- monoclinic Na$_2$AlInSi$_4$O$_{12}$ (C2, #5): mBJ electron effective mass 0.54 mₑ
- HfSnSe$_4$, two-dimensional (2D) nanosheet: DFT (LDA) E$_f$ -0.73 eV per atom
- trigonal Ga$_3$AlAs$_4$ (P3m1, #156), pressurized to 1 GPa: DFT-PBE average volume per atom 23.5 A^3/atom
- rhombohedral CoAlO$_3$ (R-3, #148): GW (G0W0 from PBE) theoretical VBM–CBM gap 2.34 eV